Computed values

Q: What does MS0 give for FrGe2F5 (I4/mmm)?
A: The enthalpy of formation is -2.1 eV per atom.

Task: estimate the WC result for RbAlAsH (P3m1).
Answer: enthalpy of formation -0.5 eV per atom

Q: What does HSE06 give for Sc3InO (Pm-3m) (remark: doubtful: it includes the strain energy of another functional's geometry)?
A: The enthalpy of formation is -1.5 eV per atom.

Task: estimate the OFR2 result for GaAlIn2SbAs3 (Pmm2).
Answer: enthalpy of formation -0.3 eV per atom

Q: What does PBEsol give for BaLuTe2 (R-3m)?
A: The enthalpy of formation is -1.5 eV per atom.

Q: What does RPA@r²SCAN give for PdIn2 (Fm-3m)?
A: The enthalpy of formation is -0.5 eV per atom.

Q: What does rVV10 give for CdAlCl4 (P-1)?
A: The enthalpy of formation is -1.5 eV per atom.

Q: What does LDA give for CsZnCdBO3Cl2 (R3)?
A: The enthalpy of formation is -1.9 eV per atom.

Q: What does MS1 give for LuCuSSe (P3m1)?
A: The enthalpy of formation is -1.3 eV per atom.

Task: estimate the RPA@r²SCAN result for Na2GeTeO6 (R-3).
Answer: enthalpy of formation -1.6 eV per atom

Task: estimate the GAM result for LaYPt2 (Amm2).
Answer: enthalpy of formation -0.8 eV per atom

Task: estimate the vdW-DF-cx result for In5Sb3Se3 (Pmm2) (remark: doubtful: it includes the strain energy of another functional's geometry).
Answer: enthalpy of formation -0.2 eV per atom

Task: estimate the PET-OMat-S+D3(BJ) (machine-learned potential) result for CdZnGeS4 (I-4).
Answer: enthalpy of formation -0.6 eV per atom

Q: What does WC give for CsCaLaI6 (P312) (remark: doubtful: it includes the strain energy of another functional's geometry)?
A: The enthalpy of formation is -1.8 eV per atom.

Task: estimate the PBEsol+D3 result for Au2MgSiSe2Te2 (C2) (remark: doubtful: it includes the strain energy of another functional's geometry).
Answer: enthalpy of formation -0.3 eV per atom

Q: What does optPBE-vdW give for Ba2CuZn (R3m)?
A: The enthalpy of formation is -0.2 eV per atom.

Q: What does HSE06 give for As2SO6 (C2/c) (remark: doubtful: it includes the strain energy of another functional's geometry)?
A: The enthalpy of formation is -1.2 eV per atom.
Experimentally, As2SO6 (phase not stated) has a formation enthalpy of -1194.3 kJ/mol, or -1.3754 eV/atom (298.15 K).

Q: What does LDA give for Cd2Hg2SeTe3 (P3m1) (remark: doubtful: it includes the strain energy of another functional's geometry)?
A: The enthalpy of formation is -0.2 eV per atom.

Q: What does MACE-MPA-0 (machine-learned potential) give for RbCu2AgTeSe (Cm)?
A: The enthalpy of formation is -0.4 eV per atom.

Q: What does LAK give for CaZr2SeO8 (Cmmm) (remark: doubtful: it includes the strain energy of another functional's geometry)?
A: The enthalpy of formation is -2.6 eV per atom.

Q: What does r2SCAN give for BeAg2SnTe2Se2 (C2)?
A: The enthalpy of formation is -0.3 eV per atom.

Q: What does TM give for Ca3ZnAg2 (P4/mmm)?
A: The enthalpy of formation is -0.2 eV per atom.

Q: What does optB88-vdW give for TaSn3S5TeSe2 (Pm)?
A: The enthalpy of formation is -0.5 eV per atom.

Task: estimate the PET-MAD-S 1.6 (machine-learned potential) result for Nb5Al3 (Cmmm).
Answer: enthalpy of formation -0.3 eV per atom

Q: What does r2SCAN give for Ta2NbN3 (P63/mmc)?
A: The enthalpy of formation is -1.1 eV per atom.

Q: What does rVV10 give for Ti2Ge (P4/nmm) (remark: doubtful: it includes the strain energy of another functional's geometry)?
A: The enthalpy of formation is -0.5 eV per atom.

Task: estimate the r²SCAN+rVV10 result for Sn7Ge9 (P3m1) (remark: doubtful: it includes the strain energy of another functional's geometry).
Answer: enthalpy of formation 0.1 eV per atom

Q: What does r2SCAN give for Ba5RaAs3I3 (Cm)?
A: The enthalpy of formation is -1.8 eV per atom.

Q: What does MS2 give for AgIn5 (P4/mmm) (remark: doubtful: it includes the strain energy of another functional's geometry)?
A: The enthalpy of formation is 0.0 eV per atom.

Q: What does r2SCAN give for Mg2YAg3 (P4/mmm)?
A: The enthalpy of formation is -0.2 eV per atom.

Q: What does PBEsol give for CaV2O6 (C2/m)?
A: The enthalpy of formation is -2.7 eV per atom.
As measured, it has a formation enthalpy of -2330 kJ/mol (298 K).

Q: What does r2SCAN give for ScInSe2O6F2 (Pm)?
A: The enthalpy of formation is -2.0 eV per atom.